Calculated properties

Task: estimate the r²SCAN result for the (10$\bar{1}$0) surface plane of hexagonal YPtP (space group P$\bar{6}$m2, hexagonal) (top layer Y, then Pt and, on the other side, top layer P, then Pt).
Answer: average surface energy 1.81 J/m² and mean direction-averaged surface stress (tensile positive) 0.8 N/m

Task: estimate the r²SCAN result for the (010) surface plane of orthorhombic V$_{12}$CrSi$_{3}$ (space group Pmmm, orthorhombic) (top layer 2 V, then V$_{4}$CrSi and, on the other side, top layer V$_{4}$Si$_{2}$, then 2 V).
Answer: average surface energy 2.58 J/m² and mean direction-averaged surface stress (tensile positive) 1.9 N/m

Q: What does r2SCAN+rVV10 give for the (110) surface plane of triclinic C$_{10}$H$_{12}$FeN$_{6}$O$_{2}$PdS$_{4}$ (space group P$\bar{1}$, triclinic) (top layer H, then half a plane of H, C, H, HO, S and C and, on the other side, top layer H, then C, H, HN, C, half a plane of H, C, H, C, HN and C)?
A: The average surface energy is 0.17 J/m², the cleavage energy per unit area is 21.1 meV/Å^2 and the mean direction-averaged surface stress (tensile positive) is 0.1 N/m.

Task: estimate the r²SCAN result for the (101) surface of Ca3Au3In (space group Pnma) (ending in Ca over Ca and Au2In and, on the other side, ending in Ca over Ca and In).
Answer: average surface energy 0.79 J/m² and mean direction-averaged surface stress (tensile positive) 0.7 N/m

Task: estimate the r²SCAN result for the (001) surface of La3Sn7 (space group Cmmm) (ending in 2 Sn (out of 5 Sn) over La3Sn2 and, on the other side, ending in 3 Sn (out of 5 Sn) over La3Sn2).
Answer: average surface energy 0.91 J/m² and mean direction-averaged surface stress (tensile positive) 0.8 N/m

Task: estimate the r²SCAN result for the (10$\bar{1}$1) surface plane of rhombohedral Mn$_{3}$FeSi$_{4}$ (space group R3, rhombohedral) (top layer MnSi, then MnSi and Fe and, on the other side, top layer Mn, then Si).
Answer: average surface energy 1.83 J/m² and mean direction-averaged surface stress (tensile positive) 1.6 N/m

Task: estimate the r²SCAN result for the (001) surface plane of tetragonal V$_{5}$MoFe$_{2}$ (space group I4/mmm, tetragonal) (top layer VMoFe$_{2}$, then 4 V and, on the other side, top layer 4 V, then VMoFe$_{2}$).
Answer: average surface energy 2.78 J/m² and mean direction-averaged surface stress (tensile positive) 1.1 N/m

Task: estimate the r2SCAN+rVV10 result for the (010) surface plane of monoclinic In$_{5}$Bi$_{2}$Te (space group Cm, monoclinic) (top layer In$_{2}$Bi$_{2}$, then In$_{3}$Te and, on the other side, top layer In$_{3}$Te, then In$_{2}$Bi$_{2}$).
Answer: average surface energy 0.45 J/m² and mean direction-averaged surface stress (tensile positive) 0.5 N/m